Computed values

PtIn2 [No. 225] was studied in r2SCAN meta-GGA (remark: metallic, and in good metals electrons carry most of the heat), where its electronic thermal conductivity by Wiedemann Franz at 300 K equals 130 W/(m K), its bulk over shear modulus equals 3.45, its longitudinal sound speed equals 3.74 km/s, its transverse sound speed equals 1.71 km/s, its mean sound speed equals 1.93 km/s, its Debye temperature equals 205 K and its minimum lattice thermal conductivity equals 0.51 W/(m K).